Computed values

Q: What does r2SCAN+rVV10 give for Pb2Sn6Se5S3 (space group Cm)?
A: The V/N is 26.4 Å^3/atom.

Q: What does DFT (r2SCAN) give for SnHgMg$_2$S$_3$Te (space group #44)?
A: The V/N is 23.6 Å^3/atom.

Q: What does DFT (PBEsol) give for Ir$_6$Sn$_2$GeB$_6$ (space group #69)?
A: The V/N is 12.4 Å^3/atom.

Q: What does MACE-MPA-0 (machine-learned potential) give for MnZnF4 (space group P21/c) (remark: not the ground state)?
A: The V/N is 13.2 Å^3/atom.

Task: estimate the DFT (PBEsol) result for Sr$_4$ZnHg$_3$O$_8$ (space group #166).
Answer: V/N 19.7 Å^3/atom

Task: estimate the DFT (PBEsol) result for W$_2$SiGe$_3$ (space group #38).
Answer: V/N 14.8 Å^3/atom

Q: What does hybrid DFT (HSE06) give for Ti5Pd (space group P2/m)?
A: The V/N is 16.4 Å^3/atom.

Q: What does DFT (PBEsol) give for LaNiCuAl2 (space group P4/nmm)?
A: The V/N is 17.7 Å^3/atom.

Q: What does DFT (PBEsol) give for Ba$_2$PtPd (space group #11)?
A: The V/N is 28.9 Å^3/atom.

Q: What does DFT (r2SCAN) give for KNaAg$_2$I$_4$ (space group #23)?
A: The V/N is 38.3 Å^3/atom.

Q: What does MACE-MPA-0+D3(BJ) (machine-learned potential) give for Sc$_2$Bi$_2$Sb$_2$Te$_9$ (space group #8)?
A: The V/N is 31.6 Å^3/atom.

Q: What does DFT (PBEsol) give for LuB2C (space group Pbam)?
A: The V/N is 9.9 Å^3/atom.